intermediate 2 for Br2 oxidation of the Zn-Te bond of Zn(OH)(H2O)2-TeH (ZnTe cluster model) in aqueous solution, 3 further explicit waters, etchant at 1 mol/L, multistep oxidation; at this point: with the bond whole and no new group other than water on the metal after the oxidant has split by ωB97M-V/SMD//B3LYP-D4 => bond order (Wiberg) of the Zn–Te linkage to the departing fragment 0.28, intrinsic atomic orbital (IAO) charge on the Zn center 1.48 e, charge of the departing Te atom in the intrinsic atomic orbital basis 0.28 e